DFT results

## ordered Ta0.5Nb0.5N (space group C2/m, No. 12), (001) in-plane biaxial strain of -1.5%
revPBE results
density of states within about 0.2 eV of the Fermi energy: 0.179 states/eV per atom

## ZrTaGe2 (space group Pmmm, No. 47)
PBE results
density of states within about 0.2 eV of the Fermi energy: 0.519 states/eV per atom
G_VRH: 59.31 GPa
Hill Young's modulus EH: 154.9 GPa
νH: 0.306
longitudinal sound velocity vl (polycrystalline): 4.714 km s⁻¹
S-wave velocity of the polycrystalline material: 2.491 km s⁻¹

## ordered NiGe0.5Si0.5 (space group Pmc2_1, No. 26), (001) in-plane biaxial strain of -3%
WC results
density of states within about 0.2 eV of the Fermi energy: 0.276 states/eV per atom
strain energy: 13.39 meV per atom
mean in-plane stress (negative in compression): -6.224 GPa

## ZnAl (space group Cmmm)
PBEsol results
density of states within about 0.2 eV of the Fermi energy: 0.367 states/eV per atom
mean Fermi speed: 13.44 10⁵ m/s

## In5AgTe3 (space group P-62m, No. 189)
RPBE results
density of states within about 0.2 eV of the Fermi energy: 0.365 states/eV per atom

## W2CoNi (space group Fm-3m), at 6 GPa
PBE results
remark: doubtful
density of states within about 0.2 eV of the Fermi energy: 1.517 states/eV per atom
mean Fermi speed: 2.933 10⁵ m/s

## alpha-tantalum hemicarbide, (0001) in-plane biaxial strain of -1.5%
PBEsol results
remark: doubtful: the k-mesh, or the interpolation on it, may be too coarse
density of states within about 0.2 eV of the Fermi energy: 0.224 states/eV per atom
mean Fermi speed: 3.960 10⁵ m/s

## half-Heusler HoPtSb
PBEsol results
density of states within about 0.2 eV of the Fermi energy: 2.111 states/eV per atom
mean Fermi speed: 0.857 10⁵ m/s
spin polarization near the Fermi level: -89.36 %
largest atomic spin magnetic moment: 3.645 μB

## NiMn (space group R-3m)
AM05 results
density of states within about 0.2 eV of the Fermi energy: 1.711 states/eV per atom
mean Fermi speed: 2.718 10⁵ m/s
largest atomic spin magnetic moment: 0.302 μB

## LaCo2GeSi (space group I4mm, No. 107), (110) in-plane biaxial strain of -2.25%
SCAN results
density of states within about 0.2 eV of the Fermi energy: 0.710 states/eV per atom

## hexagonal chromium monotelluride, (0001) in-plane biaxial strain of +2%
r2SCAN results
remark: not the ground state
density of states within about 0.2 eV of the Fermi energy: 1.082 states/eV per atom
mean Fermi speed: 3.281 10⁵ m/s
largest atomic spin magnetic moment: 3.750 μB
observed: unstrained CrTe (NiAs type, P63/mmc): ordered moment 2.45 μB (for Cr)

## BiNbSe4 (space group P-4m2, No. 115)
PBEsol results
remark: doubtful
density of states within about 0.2 eV of the Fermi energy: 0.345 states/eV per atom